Formula	Space group	System	Functional	Work function [eV]
Ag3CaIn(100) slab	I4mm	8.2 Å slab	HSE06	3.7